formula, symmetry, system, method, DOS within ~0.2 eV of EF [states/eV per atom], elastic strain energy [meV atom⁻¹], "σ (uniaxial, tension positive) [GPa]"
trigonal TaWSe3Te, P3m1, "under uniaxial strain of +2% in the [1-100] direction, other dimensions fixed", rev-vdW-DF2, 0.562, 3.644, 2.820